DFT results

PBEsol predicts that HfO2: polar orthorhombic HfO2 with 1 N, 1 Ti and 1 H added, and 1 Hf and 2 O removed, in charge state +2, structure a2933d has an E_rel (start = 0) of -0.53 eV.
PBEsol gives Si: silicon with 1 N and 2 S added, and 4 Si removed, in charge state +1, structure 882c32 an E_rel (start = 0) of -0.91 eV.
PBEsol gives Al2O3: α-Al2O3 with 1 C and 2 H added, structure 0b9aa6 an E_rel (start = 0) of -3.36 eV.
PBEsol predicts that MgO: MgO with 1 C, 2 O, 1 Ti and 1 H added, and 1 Mg removed, in charge state +1, structure 8f6919 has an E_rel (start = 0) of -10.89 eV.
PBEsol gives SiO2: α-quartz with 1 B, 1 Na and 1 H added, and 1 O removed, in charge state +2, structure ed6fe6 an E_rel (start = 0) of 0.14 eV.
PBEsol predicts that GaAs: GaAs with 2 N and 1 O added, and 1 As removed, in charge state +1, structure e61f5b has an E_rel (start = 0) of -0.39 eV.
PBEsol gives SiC: 4H-SiC with 2 Al, 1 C and 1 N added, and 2 Si removed, in charge state −2, structure 7b8a3b an E_rel (start = 0) of -2.12 eV.